Simulation summary

* cerium nitride (#225), (110) facet, outermost layer CeN, subsurface CeN: r2SCAN μ_loc (topmost Ce atoms) 0.93 μB